Simulation summary

ZnO, Beᵢ diffusion, q = +2 | HSE06 | migration barrier (within the (0 0 1) plane) 0.77 eV